Calculated properties

compound, symmetry, system, method, remark, result
CaIrGa4(001) surface, "Pmma, #51", 20.7 Å thin film, optB88-vdW, -, density of states within about 0.2 eV of the Fermi energy 0.352 states/eV per atom
SnAu2F8, "P-1, #2", "atomically thin sheet, 2L", r2SCAN+D3(BJ)-ATM, -, conduction-band effective mass 2.50 m_0
CoPt, -, "film, in (10-10) orientation,, ca. 9 Å thick", HSE03, -, net spin moment 1.21 μB per atom
MoAl4, "Cm, no. 8", "Bi on the Al site (site 4 of 7), 1 out of 24", vdW-DF2, -, density of states within about 0.4 eV of the Fermi energy 0.227 states/eV per atom
K2SrCd2O4, "C2/m, no. 12", "Rb on the K site, 1 out of 6", B1WC, -, calculated largest energy gap near the Fermi level 2.669 eV; calculated E_LUMO − E_HOMO 2.669 eV
Y2MnPt3Si4, "P-4m2, #115", "point defect Mo_{Mn}, sublattice concentration 1/4", DFT-LDA, doubtful: it includes the strain energy of another functional's geometry, substitutional energy 0.87 eV
In4S3Se3, Cm, "P substituting for Se (site 2 of 3), 1 in 9", HISS, -, calculated E_LUMO − E_HOMO 1.617 eV; net magnetic moment of the simulation cell (spin only) 1 μB; highest spin magnetic moment among all atomic sites 0.576 μB
BeGeP2, "Fdd2, #43", -, DFT (PBEsol), -, median optical excitation energy 4.471 eV